DFT results

Formula & Symmetry & System & Functional & Remark & Result \\
\hline
the gas-phase dissociation GeF2Cl⁻ → GeF2 + Cl⁻ & - & - & ωB97M-V//ωB97X-D3(BJ) & not checked against measurements & energy of dissociation at 0 K 1.82 eV \\
amorphous TiO$_{2}$ film surface with an areal OH density of 4.1/nm² & - & reaction Ru(tmm)(CO)3 → Ru(tmm)(CO)2* + CO (Ru(tmm)(CO)3 = tricarbonyl(trimethylenemethane)ruthenium) at a full inhibitor layer of acetylacetone (enol) (bound by Hacac + OH* → C5H7O2* + H2O; 2.0 per nm²), 1.46 nm² cell, gas at 10 Pa & transition-state theory on optB88-vdW//r²SCAN+rVV10 & not checked against measurements; an unconfirmed saddle; one patch of a glass that a learned potential made; with estimated vibrations & lg(r$_{net}$ / s⁻¹) per site, competing pathways excluded, T = 150 °C -13.1; lg(r$_{net}$ / s⁻¹) per site, competing pathways excluded, T = 250 °C -10.8; lg(r$_{net}$ / s⁻¹) per site, competing pathways excluded, T = 350 °C -9.2 \\
CH$_{2}$CC(ads) → CHCC(ads) + H(ads) on Si-terminated TaSi$_{2}$(10$\bar{1}$2) & - & - & optB88-vdW//rev-vdW-DF2 & the same calculation in rev-vdW-DF2 missed its lab check & energy barrier for the surface reaction from the adsorbed initial state 0.74 eV \\
amorphous oxide of In and Zn in the atomic ratio 2:1 & - & O atom (bonded to 2 In and 2 Zn; 3.94 Å from the defect) at interstitial H (charge +1; as a hydroxyl; nearest metals Zn at 2.4 Å, Zn at 2.5 Å, In at 2.6 Å, In at 2.7 Å and In at 2.9 Å) & DFT (r2SCAN) & such values missed their lab check; a learned potential made the glass & nuclear quadrupole coupling constant C_Q of ¹⁷O -0.67 MHz; EFG asymmetry parameter η 0.72 \\
dehydrated amorphous SiO$_{2}$ with strained, exposed Si sites and 1.4 free OH/nm² & - & O atom (bonded to H and O; donating an H bond to O) of intact adsorbed H2O2, coverage 0.69 per nm² & PBEsol ΔSCF on r²SCAN+rVV10 geometries & not checked against measurements; one small patch, and a learned potential made the glass; the surface is metastable, as it has a lower form; less sure, as electrons probably drifted into a level that the hole pulls down & chemical shift ΔE$_{b}$ of the O 1s photoelectron line, referred to O attached to H and a second O in gas-phase H$_{2}$O$_{2}$ -0.98 eV \\
wurtzite GaN & P63mc & vacancy of Ga next to interstitial F, charge -1, spin 1/2, about C1 symmetry, nucleus: Ga with 4 N at 1.92 to 1.96 Å, 1.92 Å from the atom with the most spin & hybrid DFT (HSE06) & - & ⁶⁹Ga quadrupolar coupling constant C$_{Q}$ 12.2 MHz; EFG asymmetry parameter η 0.61; net unpaired spin inside the atomic Voronoi polyhedron -0.005 electrons; local s-channel spin population (PAW-sphere projection) -0.006 electrons; atomic p spin population ρ$_{p}$ (PAW sphere) -0.012 electrons; integrated d spin density inside the atomic PAW sphere 0.008 electrons \\
adsorbed Al(CH$_{3}$)$_{2}$Br on Mo(321) & - & - & r²SCAN+rVV10//rev-vdW-DF2 & the same calculation in rev-vdW-DF2 missed its lab check on binding energies; some starts fell apart, so it may be short-lived & ΔG of adsorption at 200 °C and a pressure of 10 Pa, harmonic adsorbate model -1.86 eV; ΔG of adsorption at 300 °C and a pressure of 10 Pa, harmonic adsorbate model -1.57 eV; ΔG of adsorption at 400 °C and a pressure of 10 Pa, harmonic adsorbate model -1.28 eV \\
α-stannous oxide & - & S-for-O substitution, with the pure elements as reservoirs & r²SCAN+rVV10 with HSE06 band edges & an unsure finite-size correction; not checked against measurements & E$_{form}$ (E$_{F}$ at midgap) 3.42 eV; equilibrium charge state for a mid-gap Fermi level 0.00 e \\
Si-Si cleavage step in aqueous HF$_{2}$⁻ etching of the silicon beneath the native oxide (modeled with the Si(OSiH$_{3}$)$_{2}$(SiH$_{3}$)-SiH$_{3}$ cluster) & - & 3 further explicit waters, etchant at 1 mol/L, associative path & ωB97M-V/SMD//B3LYP-D4 & this method missed its lab check & ΔG(separated reactants → product complex) at 25 °C -125.5 kJ/mol \\
dissociation of adsorbed cyclo[C(CH(CH$_{3}$)$_{2}$)CH$_{2}$CH$_{2}$C(CH$_{3}$)CHCH] into cyclo[C(CH(CH$_{3}$)$_{2}$)CHCH$_{2}$C(CH$_{3}$)CHCH]* and H* on Ru(10$\bar{1}$5) & - & - & RPBE//rev-vdW-DF2 & - & energy barrier for the surface reaction from the adsorbed initial state 0.33 eV; apparent activation energy relative to the gas-phase reactant -0.76 eV \\
cyclic CH$_{2}$CH$_{2}$CH$_{2}$CH$_{2}$CH$_{2}$CH$_{2}$CHCH adsorbed on the Cu(111) surface & - & - & rev-vdW-DF2 & - & ΔZPE of adsorption 0.01 eV; Bader charge on the adsorbate (net) 0.02 e; ΔΦ upon adsorption (1 adsorbate per 0.9 nm²) -1.10 eV; highest adsorbate normal-mode frequency (harmonic approximation) 3004 1/cm \\
($\bar{1}$11) facet of monoclinic HfO$_{2}$ hydroxylated to 2.3 terminal and 2.3 bridging OH sites per nm² & - & band of the antisymmetric C-H stretch of CH3 bonded to N (the higher in wavenumber of 2 such; 2 modes per cell) at the reacting site after the step O-H* + SiMe2(NMe2)2 → O-SiMe2(NMe2)* + HNMe2, 1.3 nm² cell & rev-vdW-DF2 & not checked against measurements; the product may have lower forms & out-of-plane IR intensity per cell 0.4 km/mol \\
coherently strained Al$_{0.25}$Ga$_{0.75}$As on GaAs(001) & - & As atom (bonded to 4 Ga at 2.45 to 2.46 Å; 0.7 Å into the GaAs from the interface) in a stack & PBEsol ΔSCF on HSE06 geometries & atoms' shifts narrowly missed their lab check; one small model of the interface; the alloy is an ordered stand-in & ΔE$_{B}$(As 3d) referenced to the average line position inside the GaAs 0.01 eV; initial-state (IS) term of the As 3d core-level shift (CLS) with the mean line inside the GaAs set to zero 0.00 eV; final-state contribution to the As 3d core-level shift relative to the mean line inside the GaAs 0.01 eV \\
amorphous In-Ga-Zn oxide (In:Ga:Zn = 2:1:1) & - & In atom (bonded to 6 O; 3.69 Å from the defect) at interstitial H (charge -1; as a hydroxyl; nearest metals In at 2.4 Å, In at 2.6 Å, Zn at 2.6 Å, In at 2.6 Å and In at 3.3 Å) & LAK on r²SCAN geometries & such values missed their lab check, which had only other elements; a learned potential made the glass; it may ionize in a larger cell; metals trap two of the electrons, and in HSE06 such forms are almost never as stable as charge +1 & ¹¹⁵In quadrupolar coupling constant C_Q -312 MHz \\
InGaZnO$_{4}$ (amorphous) & - & Zn atom (neighbours O at 1.91, 1.93, 1.97 and 2.09 Å; nearest metal Ga at 3.06 Å; 4.44 Å from the defect) at an O vacancy holding one H (charge 0; as H on metal; the missing O was bonded to 2 Ga and 1 Zn; nearest metals Ga at 1.9 Å, Zn at 2.5 Å, Ga at 2.9 Å, Ga at 3.0 Å and In at 3.6 Å) & LAK on r²SCAN geometries & a learned potential made the glass; this form is never the stable one in HSE06 & l = 0 component of the spin population in the atom's PAW augmentation sphere 0.002 electrons; p-electron spin moment of the atom within its PAW sphere 0.002 electrons; d contribution to the atomic spin moment inside the PAW sphere 0.001 electrons \\
the gas-phase dissociation WOI⁺ → WO⁺ + I & - & - & ωB97M-V//ωB97X-D3(BJ) & not checked against measurements & energy of dissociation at 0 K 2.76 eV \\